DFT results

HfTiInGa (P4mm) | DFT-HSE06 | volume: 19 Å³/atom